Computed values

| Crystal | System | Functional | Remark | Result |
|---|---|---|---|---|
| α-Al2O3 | Y-Mg pair (Y_Al–Mg_Al), most stable geometry for each charge state | DD-r²SCAN | not checked against measurements | relaxation volume ΔV_rel of the 0 charge state 17.0 Å³ |
| AlN:Hf,C (layered hexagonal, planarity enforced, Hf = 2.08% of cations, C = 2.08% of anions) | fully relaxed Al47HfCN47 supercell, one special quasi-random structure | PBEsol | not checked against measurements | energy referenced to the wurtzite polymorph 175.1 meV per formula unit |